{"compound": "amorphous InGaZnO4 of low density (5.53 g/cm³)", "system": "O atom (neighbours Ga at 1.85 Å (which has 3 O), Zn at 2.04 Å (5 O), Zn at 2.06 Å (4 O), Zn at 2.09 Å (4 O); 2.77 Å from the defect) at an O vacancy (charge +1; the missing O was bonded to 2 In and 1 Ga; nearest metals Ga at 1.9 Å, In at 1.9 Å, In at 2.5 Å, Zn at 3.2 Å and In at 3.5 Å)", "method": "LAK on r2SCAN geometries", "remark": "a learned potential made the glass; this form is never the stable one in HSE06", "s-orbital spin population in the atom's PAW sphere [electrons]": 0.006, "p-projected spin density integrated over the atomic PAW sphere [electrons]": 0.070}